First-principles data

the clean ZrN(100) surface with an adsorbed Al_5 cluster (lowest form found, unreacted with the surface) was studied in RPBE (remark: the same calculation in r2SCAN+rVV10 missed its lab check), where its energy gain per atom on clustering of isolated adatoms (positive if clustering is favorable) equals 0.26 eV, its energy cost of splitting off one atom as an isolated adatom equals 0.05 eV, its energy per atom relative to the bulk metal equals 0.20 eV, its binding energy per atom relative to free atoms (positive = bound) equals 2.96 eV and its fragmentation energy into adsorbed clusters of 3 and 2 atoms equals 0.12 eV.
Within r2SCAN+rVV10//rev-vdW-DF2, the reaction SiBrCH3* → SiCH3* + Br* on Si-terminated TaSi2(10-12) (remark: the same calculation in rev-vdW-DF2 missed its lab check) is found to have a forward activation barrier from the adsorbed reactant of 0.18 eV.
A Hf atom (bonded to 6 O at 2.05 to 2.10 Å; 2.3 Å from the defect's centre; 4.2 Å into the orthorhombic Hf0.5Zr0.5O2 from the interface) at an O vacancy (charge +2; 3.0 Å into the orthorhombic Hf0.5Zr0.5O2 from the interface) in a stack of orthorhombic Hf0.5Zr0.5O2(100) on amorphous SiO2 was studied in HSE06 ΔSCF (remark: atoms' shifts narrowly missed their lab check; one small model of the interface; the alloy is an ordered stand-in; the frozen core made Hf's shifts 21% too large in test molecules), where its E$_B$(Hf 4f, with defect) − E$_B$(Hf 4f, same atom without defect) equals 0.49 eV.
the reaction Al(C2H5)(acac)* → Al(C2H5)* + acac* on Al-terminated θ-CuAl2(001) (acac: acetylacetonate) was studied in harmonic transition-state theory on optB88-vdW//rev-vdW-DF2 (remark: the same calculation in rev-vdW-DF2 missed its lab check on barriers; the surface itself rearranges; DFT didn't follow the whole path), where its log10(k$_{rev}$/s⁻¹) at 300 °C, per site at unit coverages equals 9.1.